Computed values

Formula; Space group; Case; Method; Theoretical band gap [eV]
Li3SeS2; P4/mmm; under 10 GPa; r²SCAN; 0.00